In2Ga2P3As in R3m, Pb substituting for In (next to 4 P), 1 in 8 by DFT (PBE) (remark: doubtful: it includes the strain energy of another functional's geometry) → energy of substitution 1.40 eV
pyrite-type NiS2, selenium-on-sulfur substitution (Se(S)), 1 in 16 by MACE-MPA-0 (machine-learned potential) → energy of substitution 0.14 eV
CdInAlO4 in R3m, Pb substituting for Al, 1 in 4 by MACE-MPA-0+D3(BJ) (machine-learned potential) → energy of substitution 5.53 eV
Al2Ga4InSb7 in #1, magnesium-on-aluminum substitution (Mg(Al)) (site 2 of 2), 1 in 4 by DFT (PBE) → energy of substitution 0.20 eV
MoN in P63/mmc, Ti substituting for Mo (site 1 of 2), 1 in 16 by PET-OMAD-S (machine-learned potential) → energy of substitution -3.12 eV
SnSi4C5 in #156, aluminum-on-silicon substitution (Al(Si)) (site 1 of 4), 1 in 16 by DFT (PBEsol) (remark: doubtful) → energy of substitution 1.08 eV
Ni3S4 in #141, magnesium-on-nickel substitution (Mg(Ni)) (6-fold site), 1 in 12 by PET-OMat-S (machine-learned potential) → energy of substitution -0.51 eV
NaCl-type InP, silicon-on-phosphorus substitution (Si(P)), 1 in 16 by DFT (PBEsol) → energy of substitution 0.97 eV